Simulation summary

Q: What does transition-state theory on r2SCAN+rVV10 (no better than guessing on published processes) give for the initial uptake of HfCl4 after the inhibitor acetic acid (100 Pa; a layer with a one-molecule gap in each cell wherever it stays) on bare W(110) versus amorphous Si₃N₄ with 4.3 NH₂ and 4.3 NH per nm² (p_precursor = 10 Pa) (remark: this method missed its lab check on sticking probabilities; first steps on ideal surfaces, not a film's selectivity; one patch of a glass that a learned potential made; the limits are for a further step that takes 1 s or no time; the slab has a lower form; this approach missed its lab check on selectivity; uptake on Si3N4 may be too high; uptake on W(110) may be too low)?
A: The lower limit of log10 of the uptake rate on W(110) over that on Si3N4 (150 °C) is -23.2, the lower limit of log10 of the uptake rate on W(110) over that on Si3N4 (250 °C) is -22.2, the lower limit of log10 of the uptake rate on W(110) over that on Si3N4 (350 °C) is -21.3, the upper limit of log10 of the uptake rate on W(110) over that on Si3N4 (150 °C) is -13.7, the upper limit of log10 of the uptake rate on W(110) over that on Si3N4 (250 °C) is -12.1 and the upper limit of log10 of the uptake rate on W(110) over that on Si3N4 (350 °C) is -10.8.